DFT results

| crystal | symmetry | method | lowest zone-center optical phonon frequency (negative if imaginary) [cm⁻¹] |
|---|---|---|---|
| Cu2InGaSe3S | P1 | GGA-PBEsol | 61.18 |
| Ti3VGa2N2 | P3m1 | GGA-PBEsol | 95.85 |
| Li2Ag2TiS4 | C222 | HSE12s+SOC | -154.6 |
| MoTi3CN | Amm2 | PET-MAD-S 1.6 (machine-learned potential) | 121.5 |